Computed values

Task: estimate the HSE06 ΔSCF on r²SCAN geometries result for a Li$_{Al}$-V$_{N}$ pair in AlN (charge -1, atom: Al with 3 N at 1.89 to 1.90 Å, 1.9 Å from the defect) (remark: such values missed their lab check, which had only other elements).
Answer: ΔBE(Al 2p) vs. defect-free bulk -0.21 eV